substitutional Al on the Mo site in freestanding 2H-MoTe2 monolayer by dielectric-dependent range-separated hybrid r²SCAN → most stable charge with Fermi level in mid gap 0.00 e, highest stable charge 1 e, lowest stable charge -2 e
oxygen vacancy near the a-Al2O3/a-In3GaZn2O8 interface, distance to interface 2 = 2.8 Å, in a-In3GaZn2O8, nearest neighbors 1 × Ga, 1 × In, 1 × Zn by TASK (remark: one site in one model; a metastable level in HSE06; the glass itself may hold the carrier; includes a wider rearrangement of the stack; not converged with the cell's size; the same calculation in HSE06 missed its lab check) → transition level above valence band of amorphous In3GaZn2O8 (+1/0) 1.52 eV
orthorhombic HfO2 (space group Pbca, antipolar), epitaxially strained to the (111) plane of the polar phase at -3% biaxial strain, in its own lowest-energy orientation by DFT (r2SCAN) (remark: not checked against measurements) → shortest edge of the pseudocubic cell 4.956 Å, middle edge of the pseudocubic cell 5.010 Å, longest edge of the pseudocubic cell 5.173 Å
initially bare rutile TiO2(110), after replacing 1.7 O per nm² by 2 Cl each, 1.15 nm² cell by HSE06//r²SCAN+rVV10 (remark: a rebuilt layer, which a real surface needn't reach; sensitive to the slab's thickness) → highest occupied level of the slab's upper half (relative to vacuum) -8.94 eV, lowest unoccupied level of the slab's upper half (relative to vacuum) -5.47 eV
the reaction CH3OH* → CH3* + OH* on Ru(10-11) by rev-vdW-DF2 (remark: this method missed its lab check) → activation barrier from the adsorbed reactant 1.36 eV, energy of the transition state relative to the gas-phase reactant 0.54 eV
N_O in a-InGaZnO4, on a threefold O site with Ga (1.83, 1.85 Å) and Zn (1.96 Å) neighbors in the defect-free host, Fermi energy at the conduction band edge, with respect to ½N2 and ½O2 by HISS (remark: a learned potential made the glass; not checked against measurements, and a related check on crystals missed; one site in one model) → formation energy (charge +1) 6.49 eV, formation energy (charge -1) 3.83 eV
4H-SiC in No. 186, Ta_Si defect, lowest-energy configuration for each charge state by hybrid DFT (HSE06) (remark: not checked against measurements) → change in formation energy at a hydrostatic volume change of -1.5% (charge +1, Fermi level at the valence band top) 160 meV, change in formation energy at a hydrostatic volume change of +1.5% (charge +1, Fermi level at the valence band top) -154 meV, change in formation energy at -2% biaxial strain in the (001) plane (charge +1, Fermi level at the valence band top) 539 meV, change in formation energy at +2% biaxial strain in the (001) plane (charge +1, Fermi level at the valence band top) -380 meV, change in formation energy at -1% strain under uniaxial stress along [100] in the most favourable orientation (charge +1, Fermi level at the valence band top) 157 meV, change in formation energy at +1% strain under uniaxial stress along [100] in the most favourable orientation (charge +1, Fermi level at the valence band top) -60 meV
clean AlAs(110), reaction AsH2C(CH3)3(g) → AsHC(CH3)3* + H* (dissociative adsorption; AsHC(CH3)3 goes to the Al atom and H to the As atom) at two bonded surface atoms (bare Al and bare As), 1.36 nm² cell by r²SCAN+rVV10 → length of the new As-Al bond in the product 2.47 Å, length of the new H-As bond in the product 1.51 Å
fragmentation of adsorbed SiHOH into OH and SiH adspecies on Si-terminated Mo3Si(110) by RPBE//rev-vdW-DF2 → activation barrier from the adsorbed reactant 0.55 eV
CHCHC_ads → CHCC_ads + H_ads on aluminum-terminated Al3Ta(110) by RPBE//rev-vdW-DF2 (remark: not checked against measurements) → reaction energy (each species adsorbed separately) 0.37 eV
Ga-substituted wurtzite Al0.75Sc0.25N (16.7% cation-site substitution), (0001) film, εxx = εyy = -1%, single SQS cell (Al28Sc12Ga8N48) by r²SCAN+rVV10 → volume per cation site 22.55 Å³, c/a ratio 1.596, mean internal parameter u 0.3840, mean in-plane stress (positive if tensile) -3.6 GPa
TiO2 in the rutile structure with Dy on 1 of the Ti sites and F on 1 of the O sites in 8 formula units, minimum-energy configuration among those examined, no residual stress, sp. gr. Cm, rutile parent-cell axes (a ≤ b) by DFT (LDA) (remark: the same calculation in PBEsol on the r2SCAN+rVV10 structure missed its lab check; its symmetry isn't settled) → optical permittivity along a 6.27, optical permittivity along b 6.27, optical permittivity along c 7.06
electron-induced loss of a singly charged bromine cation from gas-phase IrO2Br leaving neutral IrO2 and 2 free electrons by ωB97M-V//ωB97X-D3(BJ) (remark: not checked against measurements) → thermochemical threshold energy at 0 K 14.50 eV
HF adsorbed at the bare (100) facet of TiC, coverage 0.82 per nm², reacted: split into F (on Ti) and H (on C), 1 F-H bond opened by vdW-DF2 (remark: the same calculation in r2SCAN+rVV10 missed its lab check; other products may be lower) → reactive adsorption energy from the gas (negative if exothermic) -2.11 eV
thermal ALD of RhAl on Al/Rh-terminated RhAl(110) using Rh(CH2CHCH2)3, Al(CH3)3 and H2 in sequence, doses: 10 Pa for 2 s then 100 Pa for 10 s then 100 Pa for 10 s, with 5 s purges by a mean-field microkinetic model on rev-vdW-DF2 (worse than guessing on published processes) (remark: this model missed its lab check; the model has no sink for the precursor's carbon, so any that stays limits growth; growth, off the film's composition, with solid C favoured; the co-reactant alone keeps depositing its own metal) → net Al growth per cycle (300 °C) 3.9 atoms/nm², net Rh growth per cycle (300 °C) 1.2 atoms/nm²
InAs (F-43m) with a substitutional tin concentration of 1.1×10²¹ cm⁻³ (6.25% of the indium sublattice), ordered doping with neutral centers, lattice parameters constrained to undoped r2SCAN+rVV10 values, excluding spin-orbit coupling by LAK on r²SCAN geometries (remark: the same calculation in HSE06 missed its lab check) → calculated change in the band gap (undoped host with as many electrons in jellium) -0.014 eV